Computed values

According to DFT (r2SCAN), the recoil ejection of AlO from the surface of initially clean Al(110) with 2.2 O atoms added per nm² (kick along the outward normal to the entire AlO group with the ligands it shares with neighbours, 6 Al–Al, 1 Al–O and 2 O–Al surface bonds, Al 1.29 Å beneath the top atom, cell area 0.90 nm², 0 K) has a mean partial charge from Bader analysis on the aluminum attached to it before momentum transfer of 0.33 e and a mean partial charge from Bader analysis on the oxygen attached to it before momentum transfer of -1.77 e.